formula; space group; method; remark; excess enthalpy over a mechanical mixture of Pmm2 InGa3Sb4 and Pmm2 InAl3Sb4 [meV atom⁻¹]
InAl2GaSb4; Pmm2; HSE; doubtful: it includes the strain energy of another functional's geometry; -0.378